DFT results

| Crystal | Symmetry | System | Theory | Remark | Result |
|---|---|---|---|---|---|
| La₂YSb₂ | No. 127 | neutral antimony vacancy (V_Sb), 30-atom supercell | DFT-HSE06 | - | density of states within about 0.4 eV of the Fermi level 0.784 states/eV per atom |
| Pt₂Ni₃Cu₅ | No. 187 | - | DFT-PBEsol | - | density of states within about 0.4 eV of the Fermi level 1.022 states/eV per atom; shear modulus (Hill average) 79.42 GPa; Young's modulus (Hill average) 211.4 GPa; elastic constant C11 361.7 GPa; elastic constant C12 166.6 GPa; elastic constant C13 121.5 GPa |
| ordered Hf₀.₇₅Ti₀.₂₅TaCr | No. 10 | - | DFT-PBEsol | - | density of states within about 0.4 eV of the Fermi level 0.979 states/eV per atom; shear modulus (Hill average) 61.39 GPa; Young's modulus (Hill average) 165.4 GPa; highest zone-centre vibration of the computed cell 342.9 cm⁻¹; energy of mixing from TiTaCr and HfTaCr in the Imma structure 5.637 meV/atom; Poisson's ratio (Hill average) 0.347 |
| Ba₂TiNbO₆ | No. 225 | neutral barium vacancy (V_Ba), 40-atom supercell | r²SCAN+SOC | - | density of states within about 0.4 eV of the Fermi level 0.180 states/eV per atom |
| Ba₂Au₄AgSi₃ | No. 115 | neutral antisite silver on the gold sublattice (Ag_Au) (site 2 of 3), 30-atom supercell | DFT-r2SCAN | - | density of states within about 0.4 eV of the Fermi level 0.384 states/eV per atom |
| La₂PoTe | No. 123 | - | r²SCAN+SOC | - | density of states within about 0.4 eV of the Fermi level 0.700 states/eV per atom |
| Hf4C2AsS | P-6m2 | Bi substituting for As, 1 in 4 | DFT-r2SCAN | - | density of states within about 0.4 eV of the Fermi level 0.303 states/eV per atom |
| HfPt₄In | No. 11 | iron-on-platinum substitution (Fe_Pt) (next to 3 Hf, 1 In and 8 Pt), 1 in every 16 substituted | DFT-r2SCAN | - | density of states within about 0.4 eV of the Fermi level 0.322 states/eV per atom; spin polarisation near the Fermi level -20.27 %; net spin moment of the cell 3.307 μB; largest spin moment on one atom 3.113 μB |
| Ni₆In₂C | No. 123 | - | r²SCAN+rVV10 | - | density of states within about 0.4 eV of the Fermi level 0.615 states/eV per atom |
| CaPtAl2 | R3m | Hf substituting for Ca, 1 in 8 | DFT-HSE06 | - | density of states within about 0.4 eV of the Fermi level 0.326 states/eV per atom |
| Sc₈CuC₄ | No. 2 | hafnium-on-scandium substitution (Hf_Sc) (site 1 of 2), 1 in every 16 substituted | DFT-PBEsol | doubtful: it relaxed to a cell whose proportions differ from the given one's by over 8% | density of states within about 0.4 eV of the Fermi level 0.804 states/eV per atom |
| Sc₄GeN₃ | No. 194 | tin-on-germanium substitution (Sn_Ge), with 16.7% tin | DFT-HSE06 | - | density of states within about 0.4 eV of the Fermi level 0.160 states/eV per atom |
| RuCoNi₂Si₈ | No. 69 | zinc-on-nickel substitution (Zn_Ni), 1 in every 4 substituted | DFT-HSE06 | - | density of states within about 0.4 eV of the Fermi level 0.187 states/eV per atom |
| YB | No. 166 | - | DFT-HSE06 | - | density of states within about 0.4 eV of the Fermi level 0.600 states/eV per atom |
| Zr₂Se | No. 194 | tellurium-on-selenium substitution (Te_Se), 1 in every 8 substituted | GFN1-xTB (tight binding) | doubtful: it relaxed to a cell whose proportions differ from the given one's by over 8% | density of states within about 0.4 eV of the Fermi level 4.271 states/eV per atom |
| Hf₂Zn₃Ga | No. 69 | - | vdW-DF3-opt1 | - | density of states within about 0.4 eV of the Fermi level 0.460 states/eV per atom |
| Nb₂RhAl₃ | No. 194 | - | SCAN | - | density of states within about 0.4 eV of the Fermi level 0.543 states/eV per atom |
| IrPt | No. 129 | copper-on-iridium substitution (Cu_Ir), 1 in every 16 substituted | DFT-r2SCAN | doubtful: the average over energy may be far from the value at the Fermi level itself, and can even change the other way | density of states within about 0.4 eV of the Fermi level 1.055 states/eV per atom |
| ordered W₀.₅Mo₀.₅C | No. 44 | - | DFT-r2SCAN | - | density of states within about 0.4 eV of the Fermi level 0.182 states/eV per atom |
| ruthenium(IV) oxide (RuO₂) | No. 12 | fluorine-on-oxygen substitution (F_O) (site 1 of 3), 1 in every 24 substituted | DFT-PBEsol | - | density of states within about 0.4 eV of the Fermi level 0.645 states/eV per atom |
| InCu₃Au₄Sn₄ | No. 12 | - | r²SCAN+SOC | - | density of states within about 0.4 eV of the Fermi level 0.331 states/eV per atom |
| MgLaGa₂Al | No. 119 | - | r²SCAN+SOC | - | density of states within about 0.4 eV of the Fermi level 0.409 states/eV per atom |
| Zr2CoPd3Ge3 | Amm2 | - | MGGAC | - | density of states within about 0.4 eV of the Fermi level 0.608 states/eV per atom |
| Ca₂Ir₄InGe₃ | No. 21 | platinum-on-iridium substitution (Pt_Ir) (site 1 of 3), 1 in every 12 substituted | DFT-HSE06 | - | density of states within about 0.4 eV of the Fermi level 0.336 states/eV per atom |